Computed values

orthorhombic BaSrCoNiO$_{5}$ (space group Pmmm), pressure: 8 GPa by r2SCAN -> calculated band gap 0.00 eV
ScInN2 (space group R-3m), +1.5% uniaxial strain along [0001] by PBE -> lowest optical phonon at the zone centre (negative if imaginary) 116.5 cm⁻¹, mean electronic relative permittivity 9.333, long-wavelength refractive index (mean over directions) 3.055, birefringence (extraordinary less ordinary index) -0.023
cubic ordered Ba$_{0.5}$Ca$_{0.5}$ZrO$_{3}$ (space group Fm$\bar{3}$m) by PBEsol -> lowest optical phonon at the zone centre (negative if imaginary) -194.6 cm⁻¹
monoclinic ordered Hf$_{0.5}$Ti$_{0.5}$TaSi$_{4}$ (space group Pm), (001) biaxial strain, ε = -3.6% by PET-OMAD-S (machine-learned potential) -> energy relative to the unstrained cell 38.64 meV/atom, mean in-plane stress, positive in tension -12.11 GPa
orthorhombic CdZnSnO$_{4}$ (space group Imma) by PBE+D3(BJ) (remark: doubtful: it includes the strain energy of another functional's geometry) -> formation energy -1.42 eV/atom
SnWO5 (space group Pmn21) by PBE -> hole mass (harmonic mean over directions) 2.484 m_e
tetragonal ordered TiTa$_{0.5}$Nb$_{0.5}$Ru$_{2}$ (space group P4/mmm) by PBE (remark: doubtful) -> density of states within about 0.2 eV of the Fermi level 0.873 states/eV per atom
trigonal Co$_{3}$Ni$_{5}$Ge$_{2}$Si$_{2}$ (space group P3m1) by PET-OMat-S (machine-learned potential) -> volume 11.3 Å³/atom
rhombohedral Li$_{2}$TaSbO$_{6}$ (space group R3) by PBE -> calculated band gap 2.96 eV
orthorhombic ScTaO$_{4}$ (space group Cmmm) by PBE -> hole mass (harmonic mean over directions) 2.227 m_e, shear modulus (Hill average) 93.19 GPa, Young's modulus (Hill average) 239.8 GPa
hexagonal Ag$_{2}$In (space group P6$_{3}$/mmc) by r2SCAN -> volume 19.1 Å³/atom
monoclinic Sc$_{3}$InAl$_{2}$N$_{6}$ (space group C2) by PBEsol -> formation energy -1.38 eV/atom